Simulation summary

## sodium silver chloride Na4AgCl5 (#166)
HSE06 hybrid DFT results
theoretical Eg^dir: 4.536 eV

## AsIn5NP3 (#44)
B3PW91 results
theoretical Eg^dir: 0.812 eV